compound & space group & system & theory & remark & total spin magnetic moment of the cell [μ_B] & largest local spin magnetic moment μ_spin [μ_B] \\
\hline
CdSnF6 & R-3 & Ga substituting for Sn, under +3% of biaxial strain in the (0001) plane, 1 in 4 & PBE+D3(BJ) & doubtful & 0.000 & 0.000 \\
BST50 & P4mm, No. 99 & neutral oxygen vacancy (V_O) (site 1 of 4), 30-atom supercell & PBE & doubtful: the moment doesn't fit the electron count, so bands are partly filled on this k-mesh & 1.407 & 0.155 \\
Li4PbSe2I2 & P4/mmm & S substituting for I (8-fold site), 25% S & PBE & - & 1 & 0.088 \\
rhombohedral BiFeO3 & R3c & neutral Fe vacancy, 30-atom cell & PBE & - & 0.000 & 3.549 \\